DFT results

Ag₂MgO₄ in #88 was studied in r²SCAN+SOC (remark: The undoped crystal's own electrons and holes change the coefficient by 10 μV/K or more up to 10¹⁸ per cm³ at 900 K, and the second set's often at heavier doping and lower temperature too. Those values hang on the gap, and on giving electrons and holes the same relaxation time. r2SCAN usually makes a gap too narrow; The holes are so heavy that they may hop rather than move in bands, which the calculation assumes), where its intrinsic S_aa(900 K) equals -447 μV K⁻¹ and its intrinsic Seebeck coefficient along the c axis at 900 K equals -708 μV K⁻¹.

Within r²SCAN, ordered W₀.₇₅Mo₀.₂₅ in #139 is found to have a plasma frequency along the a axis of 7.5 eV and a plasma frequency ω_p along c of 7.5 eV.